ferroelectric o-phase (Pca21) Hf₀.₅Zr₀.₅O₂ (001) layer between two grounded O-terminated RuO₂ (100) contacts, 8 cation planes thick, ordered alloy, rutile RuO2 strained to fit the film, abrupt single-domain model, polarization counted from cubic fluorite, with 1/2 O removed and 1/2 N added for each outermost cation at its top interface, polarized away from the top interface, at the interface that the polarization points toward by r2SCAN+rVV10 (remark: not checked against measurements; an electrode reconstructed; the film reconstructed here) -> number of contacts from film Hf to electrode O, normalized by interface area 5.0 per nm², min. contact length (film Hf to electrode O) 2.03 Å, mean contact distance between the film's hafnium and the electrode's oxygen atoms 2.09 Å, number of contacts from film Hf to electrode Ru, normalized by interface area 6.3 per nm², min. contact length (film Hf to electrode Ru) 2.67 Å, mean contact distance between the film's hafnium and the electrode's ruthenium atoms 3.21 Å